Simulation summary

Al4Sc4O11 (space group P1)
functional: perturbation theory (r²SCAN)
high-frequency dielectric constant used as input to AMSET: 5.1

ordered CuAlSe0.5S1.5 (space group C2)
functional: perturbation theory (r²SCAN)
high-frequency dielectric constant used as input to AMSET: 6.2

IrMg4Ca (space group Cmcm)
functional: r2SCAN meta-GGA
mean interband contribution to Im ε between 800 and 2500 nm: 50.6
⟨σ_abs⟩/V over the 700–1350 nm band for a small sphere in H₂O: 3.5 μm² per μm³
⟨σ_abs⟩/V over the 400–700 nm band for a small sphere in H₂O: 23.2 μm² per μm³

ordered In0.125Ga0.875N (space group Cm)
functional: HSE06 hybrid DFT
assured DOS mass md* for holes from HSE06: 2.03 m_0